Computed values

optB86b-vdW predicts that the (010) surface of Sc6IrAg5 (Cmmm, no. 65) (thickness t = 21.4 Å) has a work function of 3.84 eV.
r2SCAN meta-GGA gives the (11-20) surface of BaPtZn (P-6m2, no. 187) (thickness t = 4.4 Å) a work function of 2.63 eV.
DFT-LDA predicts that the (100) surface of CeCu2Si2 (I4/mmm, no. 139) (thickness t = 6.0 Å) has a work function of 4.20 eV.
HISS predicts that the (100) surface of LaRhNiP2 (P4/nmm, no. 129) (thickness t = 8.1 Å) has a work function of 4.03 eV.
DFT (PBEsol) predicts that the (100) surface of Y5AsSb4 (I4/mmm) (8.6 Å film) has a work function of 3.94 eV.
vdW-DF-cx predicts that the (110) surface of TiPdNiAl (F-43m, no. 216) (thickness t = 10.6 Å) has a work function of 4.06 eV.
r2SCAN+rVV10 predicts that the (100) surface of TaPt2Ni (Pmmn, no. 59) (thickness t = 8.8 Å) has a work function of 5.10 eV.
r2SCAN meta-GGA predicts that the (111) surface of L12 TiAl3 (Pm-3m) (9.1 Å film) has a work function of 4.42 eV.
r2SCAN+rVV10 predicts that the (11-20) surface of HfV3In2C2 (P3m1, no. 156) (thickness t = 4.6 Å) has a work function of 3.94 eV.
DFT-LDA predicts that a (110) film of LaYAgCu (about 8 Å thick) has a work function of 3.39 eV.
TASK predicts that a (110) slab of VNi (parent-cubic {100} orientation, thickness of about 9 Å, with replacement of the outermost nickel by platinum) has a work function of 4.45 eV.
DFT (PBEsol) predicts that the (10-10) surface of Ti5V7 (P-3m1, no. 164) (thickness t = 4.3 Å) has a work function of 4.03 eV.
r2SCAN+SOC predicts that the (10-11) surface of Y2Pd6B (R-3m, no. 166) (thickness t = 9.7 Å) has a work function of 4.43 eV.
r2SCAN+rVV10 gives the (110) surface of YScAg4 (P4/mmm, no. 123) (thickness t = 10.1 Å) a work function of 3.89 eV.
HSE06 hybrid DFT gives the (101) surface of Zr4CoPd (P4/mcc, no. 124) (thickness t = 8.3 Å) a work function of 3.45 eV.
r2SCAN meta-GGA predicts that the (11-20) surface of Sr2Ag6In (P-3m1, no. 164) (thickness t = 12.3 Å) has a work function of 3.72 eV.
r2SCAN meta-GGA gives the (11-20) surface of CaZn (R-3m, no. 166) (thickness t = 10.9 Å) a work function of 3.25 eV.
r2SCAN+SOC predicts that the (100) surface of HfPdCu (I4mm, no. 107) (thickness t = 8.4 Å) has a work function of 4.10 eV.
v2-sregTM gives the (110) surface of YbPdBi (F-43m, no. 216) (thickness t = 4.7 Å) a work function of 3.71 eV.
rev-vdW-DF2 predicts that a nanosheet of Zr2SSe2Te (Cm, no. 8) (1L) (remark: doubtful) has a work function of 5.18 eV.
HSE06 hybrid DFT predicts that the (110) surface of Ba5Mg (P4/mmm, no. 123) (thickness t = 12.3 Å) has a work function of 2.37 eV.
r2SCAN meta-GGA predicts that the (001) surface of Ti4GaS8 (F-43m, no. 216) (thickness t = 9.8 Å) has a work function of 4.82 eV.
TASK predicts that a (110) slab of Ta4Rh (parent-cubic {310} orientation, thickness of about 10 Å, with replacement of the outermost tantalum by vanadium) (remark: doubtful) has a work function of 3.57 eV.
HSE06 hybrid DFT gives the (010) surface of Pd3Au2Al (Cmmm, no. 65) (thickness t = 12.4 Å) a work function of 4.84 eV.
r2SCAN+rVV10 gives the (101) surface of Zr4NiBi2 (I4/mcm, no. 140) (thickness t = 4.6 Å) a work function of 3.88 eV.
DFT (PBEsol) predicts that the (110) surface of Hf2Nb2Zn (I4/mmm, no. 139) (thickness t = 9.4 Å) has a work function of 4.52 eV.
DFT (PBEsol) predicts that the (101) surface of La2Cu2Ga (P4/mbm, no. 127) (thickness t = 7.0 Å) has a work function of 2.92 eV.
PBEsol+SOC gives the (001) surface of NaCrF6 (Fm-3m, no. 225) (thickness t = 8.1 Å) a work function of 7.41 eV.
r2SCAN+SOC predicts that the (001) surface of NbZnGa (P4/nmm) (13.6 Å film) has a work function of 4.25 eV.
DFT (PBEsol) predicts that the (0001) surface of AmCl3 (P63/m, no. 176) (thickness t = 8.2 Å) (remark: doubtful) has a work function of 6.07 eV.
vdW-DF-cx gives the (11-20) surface of Hf3NbAl2 (P-3m1, no. 164) (thickness t = 9.5 Å) a work function of 4.04 eV.
MS0 gives the (11-20) surface of Ba2Pt2Al (R-3m) (8.7 Å film) a work function of 2.33 eV.